r2SCAN+rVV10 run on Ni(111) with adsorbed Mo(CO)6 and no other surface species or termination layer, 1.20 intact molecules per nm² (remark: at best metastable, as a reacted form is lower in r2SCAN+rVV10) finished: shortest bond from adsorbate C to surface Ni = 1.80 Å, shortest bond from adsorbate O to surface Ni = 2.15 Å, largest change in Mo-C bond length on adsorption = 0.202 Å, largest change in C-O bond length on adsorption = 0.061 Å